Simulation summary

Calculations on the Si(Al)-V(As) complex in zinc-blende AlAs (ground-state structure at each charge state q) with HSE06 hybrid DFT (remark: not checked against measurements) yield a relaxation volume for q = -1, EF at the VBM of -27.0 Å^3, a relaxation volume for q = -1, EF at the CBM of -23.5 Å^3, a biaxial strain coefficient of the defect formation energy ((001) plane, tensile positive), lowest value over all orientations, charge state -1, Fermi energy at the valence-band edge of 117 meV/%, a max. slope of formation energy vs. (001) biaxial tensile strain across orientational variants of the defect, q = -1, EF = VBM of 142 meV/%, a strain derivative of the defect formation energy for uniaxial stress along [110] (tensile strain positive), charge state -1, EF at the VBM, minimum over defect orientations of -5 meV/% and a strain coefficient of the formation energy (tension positive) for uniaxial loading along [110] with free lateral relaxation, most positive over orientations, charge -1, Fermi level at EV of 143 meV/%.

With HSEsol, we obtain for the F(O)-La(Hf) complex in hafnon (HfSiO₄) (ground-state structure at each charge state q) (remark: not checked against measurements) a relaxation volume for q = +1, EF at the VBM of 17.6 Å^3 and a relaxation volume for q = +1, EF at the CBM of 21.2 Å^3.